Computed values

Ge₂Sc₂Te₅ (space group P-3m1, no. 164)
functional: r2SCAN+rVV10
remark: doubtful
effective mass of electrons: 0.47 m_e

Cs2HgS2 (space group Pbam), +1.2% biaxial strain in the (010) plane
functional: DFT (PBEsol)
volume: 36.6 Å3/atom

cadmium chromium aluminum oxide CdCrAlO₄ (space group Imma, no. 74)
functional: PBE+U
magnetic moment: 0.43 μ_B/atom

orthorhombic calcium chloride (space group Pnnm, no. 58), +2.4% (010) biaxial strain
functional: DFT (r2SCAN)
computed E_g^dir: 5.973 eV
lab value: unstrained CaCl2 (Pnnm): band gap = 10.5 eV (single crystal, XPS and quantum yield)